Calculated properties

## aqueous cleavage of the Si-C bond of SiF3-C≡CH (a cluster model of a low-k film, as made or after a plasma) by acid hydrolysis with H3O⁺, plus 3 explicit H2O, etchant conc. 1 M, proceeding associatively
DLPNO-CCSD(T)/CBS//B3LYP-D4 plus ωB97M-V/SMD solvation results
remark: this method missed its lab check; probably too high, as the hydronium must stay beside the bond
Gibbs energy change ΔG for forming the prereaction complex from the separated reactants at 25 °C: 37.2 kJ mol⁻¹
G(TS1) − ΣG(isolated reactants) at 25 °C (Si–O bond formation and 2 H transfers): 96.2 kJ mol⁻¹
Gibbs free energy of the intermediate (adduct) relative to the separated reactants at 25 °C: 64.8 kJ mol⁻¹
relative free energy of TS2 at 25 °C (Si-C cleavage and H transfer, separated reactants taken as zero): 143.5 kJ mol⁻¹
relative Gibbs energy of the post-reaction complex (25 °C, separated reactants as zero): -19.5 kJ mol⁻¹

## aqueous cleavage of the Si-C bond of SiF3-CH2Cl (a cluster model of a low-k film, as made or after a plasma) by OH⁻, plus 3 explicit H2O, etchant conc. 1 M, proceeding associatively
PBE0-D3(BJ)/SMD//B3LYP-D4 results
remark: this method missed its lab check
Gibbs energy change ΔG for forming the prereaction complex from the separated reactants at 25 °C: 33.7 kJ mol⁻¹
free energy of intermediate 1 (adduct) at 25 °C with respect to the separated reactants: -61.5 kJ mol⁻¹
Gibbs free energy of TS2 (Si–O bond formation) relative to the separated reactants at 25 °C: -25.6 kJ mol⁻¹
free energy of intermediate 2 (an adduct) with respect to the isolated reactants at 25 °C: -29.0 kJ mol⁻¹
relative free energy of the third TS with respect to the separated reactants, Si-C scission and H transfer at 25 °C: 62.3 kJ mol⁻¹
relative Gibbs energy of the post-reaction complex (25 °C, separated reactants as zero): -158.3 kJ mol⁻¹

## the aqueous cleavage of the W-O bond of WO2(OH)-OWO2OH (a cluster model of WO3) by water, 2 further explicit waters, in pure water, hydrolysis
ωB97M-V/SMD//B3LYP-D4 results
remark: this method missed its lab check; includes the metal's uptake of water; the metal may hold too few waters; forms with a further bridge, which can be much lower, were left out
Gibbs energy change ΔG for forming the prereaction complex from the separated reactants at 25 °C: -27.5 kJ mol⁻¹
relative Gibbs energy of the post-reaction complex (25 °C, separated reactants as zero): -3.6 kJ mol⁻¹

## ClO⁻-mediated Ge–H bond oxidation of the SiGe model cluster GeH(SiH3)2–H in aqueous solution, oxidation by a one-step mechanism, 1 mol dm⁻³ etchant, 3 explicit water molecules added
r2SCAN-D4/SMD//B3LYP-D4 results
remark: this method missed its lab check
Gibbs energy change ΔG for forming the prereaction complex from the separated reactants at 25 °C: 31.1 kJ mol⁻¹
Gibbs energy of the transition state relative to the separated reactants (Ge-O forms, H-O forms, Ge-H breaks and O-Cl breaks, 25 °C): 75.2 kJ/mol
relative Gibbs energy of the post-reaction complex (25 °C, separated reactants as zero): -305.4 kJ mol⁻¹